1. Cu2CdSiSe3S [Cm]: r2SCAN DOS-weighted average of E − E_VBM over occupied Se 4p states -3.65 eV, per-atom electron population of the occupied S(3p) states 4.9, DOS-weighted average of E − E_VBM over occupied S 3p states -4.30 eV
2. Rb2Au2PaTe4 [C2/m]: r²SCAN+rVV10 DOS-weighted average of E − E_VBM over occupied Pa 5f states -0.80 eV, per-atom electron population of the occupied Te(5s) states 1.8, DOS-weighted average of E − E_VBM over occupied Te 5s states -11.37 eV, per-atom electron population of the occupied Te(5p) states 4.6, DOS-weighted average of E − E_VBM over occupied Te 5p states -2.69 eV
3. KLuBeTe3 [Cmcm]: r²SCAN+rVV10 DOS-weighted average of E − E_VBM over occupied Te 5s states -10.73 eV, per-atom electron population of the occupied Te(5p) states 4.6, DOS-weighted average of E − E_VBM over occupied Te 5p states -2.23 eV
4. Sr4GeAs4 [P42/nmc]: r²SCAN+rVV10 DOS-weighted average of E − E_VBM over occupied As 4p states -1.60 eV
5. Rb4GeBr6 [R-3c]: r²SCAN+rVV10 DOS-weighted average of E − E_VBM over occupied Br 4p states -1.68 eV
6. Y2Ag3ScTe6 [C2/m]: r²SCAN+rVV10 DOS-weighted average of E − E_VBM over occupied Te 5s states -11.16 eV, per-atom electron population of the occupied Te(5p) states 4.7, DOS-weighted average of E − E_VBM over occupied Te 5p states -2.70 eV
7. NaNpH2Cl8 [P-1]: r²SCAN+rVV10 DOS-weighted average of E − E_VBM over occupied Cl 3p states -2.10 eV
8. Cs2Ce3Br8 [P-1]: r²SCAN+U DOS-weighted average of E − E_VBM over occupied Br 4p states -4.81 eV
9. CuIn2PS2 [I-4m2]: r2SCAN DOS-weighted average of E − E_VBM over occupied P 3p states -3.40 eV, per-atom electron population of the occupied S(3p) states 4.7, DOS-weighted average of E − E_VBM over occupied S 3p states -3.96 eV
10. Mn4In4Se5S5 [Cm]: r²SCAN+rVV10 DOS-weighted average of E − E_VBM over occupied Se 4p states -3.49 eV, per-atom electron population of the occupied S(3p) states 5.0, DOS-weighted average of E − E_VBM over occupied S 3p states -3.26 eV
11. K2Tl3InCl6 [C2/m]: r²SCAN+rVV10 DOS-weighted average of E − E_VBM over occupied In 5s states -2.25 eV, per-atom electron population of the occupied In(5p) states 0.8, per-atom electron population of the occupied Cl(3p) states 5.6, DOS-weighted average of E − E_VBM over occupied Cl 3p states -2.64 eV
12. CsTl2Zn2Cl7 [R32]: r²SCAN+rVV10 DOS-weighted average of E − E_VBM over occupied Zn 3d states -4.89 eV, per-atom electron population of the occupied Cl(3p) states 5.6, DOS-weighted average of E − E_VBM over occupied Cl 3p states -1.26 eV